Computed values

Crystal  System  Functional  Remark  Closest Mn-N separation at the solute atom [Å]  Closest Mn-Ir separation at the solute atom [Å]  Bader charge of the Mn solute [e]  on-site moment of the Mn solute by Hirshfeld population analysis [μB]  Voronoi volume of the Mn solute [Å3]
Mn at the coincidence-site interface formed by Ir(111) and wurtzite-type AlN(000-1) with N termination  most stable solute position, Γ = 1/0.77 atoms/nm², 4:3 interface supercell, twisted by 30°, AlN lattice strained 1% and 1%  DFT-r2SCAN  an idealized interface, with no sites tried inside the AlN  1.96  2.56  1.12  3.76  16.5